First-principles data

LaFeRhSi2 (I-4m2) by r²SCAN -> magnetic moment 0.00 μB/atom
Ti4VSe8 (#12) by r²SCAN -> magnetic moment 0.00 μB/atom
MnIrGe2 (#12) by r²SCAN -> magnetic moment 0.00 μB/atom
CdInPuCl6 (#163) by r2SCAN+rVV10 -> magnetic moment 0.56 μB/atom
LiCrGeS3 (P21/m) by r2SCAN+rVV10 -> magnetic moment 0.00 μB/atom
FeV(PO4)2 (#1) by r2SCAN+U -> magnetic moment 0.08 μB/atom
V2GaN (#166) by r²SCAN -> magnetic moment 0.00 μB/atom
MnPd2Au9 (P4/mmm) by r²SCAN -> magnetic moment 0.39 μB/atom
CsK2HgF6 (P21/c) by r²SCAN -> magnetic moment 0.00 μB/atom
NbFeGe (#62) by r²SCAN -> magnetic moment 0.00 μB/atom
Cs2PbCo3F12 (#2) by r2SCAN+U -> magnetic moment 0.17 μB/atom
CaFePoO6 (#163) by r2SCAN+U -> magnetic moment 0.44 μB/atom
MnCo3Pt4 (#51) by r²SCAN -> magnetic moment 1.39 μB/atom
V8Mn2Co (#12) by r²SCAN -> magnetic moment 0.04 μB/atom
AgMnTe2 (#166) by r²SCAN -> magnetic moment 1.00 μB/atom
Ni2Se2BrCl (#25) by r2SCAN+rVV10 -> magnetic moment 0.00 μB/atom
Rb3Pu3VS8 (#166) by r2SCAN+rVV10 -> magnetic moment 1.07 μB/atom
LaTaVGe2 (#119) by r²SCAN -> magnetic moment 0.00 μB/atom
Sr9Ni7O21 (P1) by r2SCAN+U -> magnetic moment 0.05 μB/atom
Co2MnTi3(PO4)6 (#1) by r2SCAN+U -> magnetic moment 0.00 μB/atom
K2Pd2NpS4 (#12) by r²SCAN -> magnetic moment 0.00 μB/atom
CsCo2RhCl8 (#148) by r2SCAN+U+rVV10 -> magnetic moment 0.50 μB/atom
manganese(II) hexafluoroarsenate (Mn(AsF6)2) (#122) by r2SCAN+U -> magnetic moment 0.00 μB/atom
CeInOS2 (#129) by r²SCAN -> magnetic moment 0.15 μB/atom
V6RuIr5 (#10) by r²SCAN -> magnetic moment 0.00 μB/atom
Ni2Pt3Ge (#65) by r²SCAN -> magnetic moment 0.00 μB/atom
Li6PuO6 (#166) by r²SCAN -> magnetic moment 0.00 μB/atom
La5CoGe2 (#62) by r²SCAN -> magnetic moment 0.00 μB/atom
KPbNpCl6 (#163) by r2SCAN+rVV10 -> magnetic moment 0.00 μB/atom
Fr2PaBr6 (#225) by r2SCAN+rVV10 -> magnetic moment 0.11 μB/atom
Mn3AlC (#221) by r²SCAN -> magnetic moment 0.00 μB/atom [experimental value: saturation moment per atom 0.75 μB (cubic perovskite)]
Ca4PdSn (#15) by r²SCAN -> magnetic moment 0.05 μB/atom